wurtzite ZnO in P63mc, In on Zn's site next to a vacancy of O, net spin 1 μB at charge +2 and 0 μB at charge +1 by r2SCAN (remark: one charge is never the lowest (negative U); the pair isn't bound at some charges; one charge would lose its carrier to a band; such values missed their lab check) -> effective phonon frequency ħΩ for charge state +2 in the +2/+1 configuration coordinate diagram 13 meV, Franck–Condon relaxation energy in charge state +1 after a vertical transition from charge state +2 0.77 eV, S (q = +1, from the q = +2 geometry) 35, effective phonon frequency ħΩ for charge state +1 in the +2/+1 configuration coordinate diagram 17 meV, emission linewidth at 0 K for electron capture by the +2 charge state 0.35 eV
m-HfO2, substitutional Ca impurity at the Hf site paired with an O vacancy (Ca_{Hf}–V_{O}), on O bonded to 3 Hf at 2.08 Å on average, magnetization 1 μB per cell at charge +1 and 0 μB per cell at charge 0 by HSE06 (remark: one charge is never the lowest (negative U); such values missed their lab check) -> effective phonon frequency ħΩ for charge state +1 in the +1/0 configuration coordinate diagram 28 meV, Franck–Condon relaxation energy in charge state 0 after a vertical transition from charge state +1 1.39 eV, S (q = 0, from the q = +1 geometry) 39, effective phonon frequency ħΩ for charge state 0 in the +1/0 configuration coordinate diagram 31 meV, emission linewidth at 0 K for electron capture by the +1 charge state 0.57 eV
beta-Ga2O3 in C2/m, #12, interstitial H atom paired with interstitial O (H_{i}–O_{i}), total magnetic moment 1 μB for q = 0 and 0 μB for q = -1, metastable configuration at q = 0 by r2SCAN (remark: one charge is never the lowest (negative U); such values missed their lab check) -> effective phonon frequency ħΩ for charge state 0 in the 0/-1 configuration coordinate diagram 22 meV, Franck–Condon relaxation energy in charge state -1 after a vertical transition from charge state 0 2.11 eV, S (q = -1, from the q = 0 geometry) 58, effective phonon frequency ħΩ for charge state -1 in the 0/-1 configuration coordinate diagram 33 meV
wurtzite GaN in P63mc, Li on Ga's site next to Mg on Ga's site, net spin 1 μB at charge 0 and 2 μB at charge -1, in a metastable form at charge 0 by HSE06 (remark: may be a broken-symmetry spin state; such values missed their lab check) -> effective phonon frequency ħΩ for charge state 0 in the 0/-1 configuration coordinate diagram 33 meV, Franck–Condon relaxation energy in charge state -1 after a vertical transition from charge state 0 0.64 eV, S (q = -1, from the q = 0 geometry) 14, effective phonon frequency ħΩ for charge state -1 in the 0/-1 configuration coordinate diagram 41 meV
rhombohedral LaAlO3 in R-3c, #167, La vacancy (V_{La}), μ_tot(q = +1) = 4 μB, μ_tot(q = 0) = 3 μB by DD-r²SCAN (remark: the spin is unsure; such values missed their lab check) -> effective phonon frequency ħΩ for charge state +1 in the +1/0 configuration coordinate diagram 28 meV, Franck–Condon relaxation energy in charge state 0 after a vertical transition from charge state +1 1.18 eV, S (q = 0, from the q = +1 geometry) 31, effective phonon frequency ħΩ for charge state 0 in the +1/0 configuration coordinate diagram 31 meV
β-Si3N4, Si vacancy paired with an interstitial H atom (V_{Si}–H_{i}), μ_tot(q = 0) = 1 μB, μ_tot(q = -1) = 0 μB by HSE06 (remark: such values missed their lab check) -> effective phonon frequency ħΩ for charge state 0 in the 0/-1 configuration coordinate diagram 69 meV, Franck–Condon relaxation energy in charge state -1 after a vertical transition from charge state 0 0.91 eV, S (q = -1, from the q = 0 geometry) 11, effective phonon frequency ħΩ for charge state -1 in the 0/-1 configuration coordinate diagram 77 meV, emission linewidth at 0 K for electron capture by the 0 charge state 0.67 eV
cubic GaAs, As antisite on the Ga site paired with a Ga vacancy (As_{Ga}–V_{Ga}), μ_tot(q = +1) = 2 μB, μ_tot(q = 0) = 1 μB by HSE06 (remark: the same atoms are lower as another defect; the spin is unsure; such values missed their lab check) -> effective phonon frequency ħΩ for charge state +1 in the +1/0 configuration coordinate diagram 10 meV, Franck–Condon relaxation energy in charge state 0 after a vertical transition from charge state +1 0.16 eV, S (q = 0, from the q = +1 geometry) 13, effective phonon frequency ħΩ for charge state 0 in the +1/0 configuration coordinate diagram 12 meV
sphalerite ZnSe, substitutional P impurity at the Se site (P_{Se}), μ_tot(q = 0) = 1 μB, μ_tot(q = -1) = 0 μB by HSE06 (remark: such values missed their lab check) -> effective phonon frequency ħΩ for charge state 0 in the 0/-1 configuration coordinate diagram 14 meV, Franck–Condon relaxation energy in charge state -1 after a vertical transition from charge state 0 0.37 eV, S (q = -1, from the q = 0 geometry) 16, effective phonon frequency ħΩ for charge state -1 in the 0/-1 configuration coordinate diagram 22 meV, emission linewidth at 0 K for electron capture by the 0 charge state 0.23 eV
m-ZrO2, substitutional Ni impurity at the Zr site (Ni_{Zr}), μ_tot(q = 0) = 2 μB, μ_tot(q = -1) = 1 μB by r2SCAN (remark: the same atoms are lower as another defect; the spin is unsure; such values missed their lab check) -> effective phonon frequency ħΩ for charge state 0 in the 0/-1 configuration coordinate diagram 32 meV, Franck–Condon relaxation energy in charge state -1 after a vertical transition from charge state 0 1.10 eV, S (q = -1, from the q = 0 geometry) 24, effective phonon frequency ħΩ for charge state -1 in the 0/-1 configuration coordinate diagram 39 meV, emission linewidth at 0 K for electron capture by the 0 charge state 0.54 eV
α-Al2O3 in R-3c, Be on Al's site, net spin 1 μB at charge 0 and 0 μB at charge -1 by r2SCAN (remark: such values missed their lab check) -> effective phonon frequency ħΩ for charge state 0 in the 0/-1 configuration coordinate diagram 48 meV, Franck–Condon relaxation energy in charge state -1 after a vertical transition from charge state 0 1.15 eV, S (q = -1, from the q = 0 geometry) 16, effective phonon frequency ħΩ for charge state -1 in the 0/-1 configuration coordinate diagram 63 meV, emission linewidth at 0 K for electron capture by the 0 charge state 0.76 eV
bixbyite In2O3 in Ia-3, #206, substitutional N impurity at the O site paired with an interstitial H atom (N_{O}–H_{i}), total magnetic moment 1 μB for q = +3 and 0 μB for q = +2, metastable configuration at q = +3 by r2SCAN (remark: it has rearranged away from the named sites; one charge is never the lowest (negative U); the pair isn't bound at some charges; one vibration describes it poorly; one charge would lose its carrier to a band; such values missed their lab check) -> effective phonon frequency ħΩ for charge state +3 in the +3/+2 configuration coordinate diagram 23 meV, S (q = +2, from the q = +3 geometry) 39, effective phonon frequency ħΩ for charge state +2 in the +3/+2 configuration coordinate diagram 28 meV, emission linewidth at 0 K for electron capture by the +3 charge state 0.45 eV
diamond cubic Si in Fd-3m, Pt on Si's site next to S on Si's site, net spin 1 μB at charge -1 and 0 μB at charge -2, in a metastable form at charge -1 by DD-r²SCAN (remark: it has rearranged away from the named sites; one charge is never the lowest (negative U); such values missed their lab check) -> effective phonon frequency ħΩ for charge state -1 in the -1/-2 configuration coordinate diagram 10 meV, Franck–Condon relaxation energy in charge state -2 after a vertical transition from charge state -1 0.18 eV, S (q = -2, from the q = -1 geometry) 13, effective phonon frequency ħΩ for charge state -2 in the -1/-2 configuration coordinate diagram 14 meV, emission linewidth at 0 K for electron capture by the -1 charge state 0.12 eV
zircon-type HfSiO4, substitutional Zn impurity at the Hf site (Zn_{Hf}), μ_tot(q = +1) = 1 μB, μ_tot(q = 0) = 0 μB by r2SCAN (remark: the same atoms are lower as another defect; the spin is unsure; one charge would lose its carrier to a band; such values missed their lab check) -> effective phonon frequency ħΩ for charge state +1 in the +1/0 configuration coordinate diagram 26 meV, Franck–Condon relaxation energy in charge state 0 after a vertical transition from charge state +1 0.38 eV, S (q = 0, from the q = +1 geometry) 5.2, effective phonon frequency ħΩ for charge state 0 in the +1/0 configuration coordinate diagram 35 meV, emission linewidth at 0 K for electron capture by the +1 charge state 0.42 eV
rutile SnO2 in P42/mnm, Ti on Sn's site, net spin 1 μB at charge +1 and 0 μB at charge 0 by HSE06 (remark: such values missed their lab check) -> effective phonon frequency ħΩ for charge state +1 in the +1/0 configuration coordinate diagram 29 meV, Franck–Condon relaxation energy in charge state 0 after a vertical transition from charge state +1 1.27 eV, S (q = 0, from the q = +1 geometry) 35, effective phonon frequency ħΩ for charge state 0 in the +1/0 configuration coordinate diagram 32 meV, emission linewidth at 0 K for electron capture by the +1 charge state 0.53 eV
tetragonal SrTiO3 in I4/mcm, #140, Sr vacancy (V_{Sr}), μ_tot(q = -1) = 1 μB, μ_tot(q = -2) = 0 μB by HISS (remark: one charge is never the lowest (negative U); depends on the cell's size; may include a distortion of the host itself; such values missed their lab check) -> effective phonon frequency ħΩ for charge state -1 in the -1/-2 configuration coordinate diagram 28 meV, Franck–Condon relaxation energy in charge state -2 after a vertical transition from charge state -1 1.59 eV, S (q = -2, from the q = -1 geometry) 49, effective phonon frequency ħΩ for charge state -2 in the -1/-2 configuration coordinate diagram 28 meV, emission linewidth at 0 K for electron capture by the -1 charge state 0.56 eV
rutile TiO2 in P42/mnm, #136, substitutional Fe impurity at the Ti site (Fe_{Ti}), μ_tot(q = +1) = 3 μB, μ_tot(q = 0) = 4 μB by r2SCAN (remark: one charge is never the lowest (negative U); the spin is unsure; depends on the cell's size; such values missed their lab check) -> effective phonon frequency ħΩ for charge state +1 in the +1/0 configuration coordinate diagram 33 meV, Franck–Condon relaxation energy in charge state 0 after a vertical transition from charge state +1 0.96 eV, S (q = 0, from the q = +1 geometry) 22, effective phonon frequency ħΩ for charge state 0 in the +1/0 configuration coordinate diagram 37 meV, emission linewidth at 0 K for electron capture by the +1 charge state 0.52 eV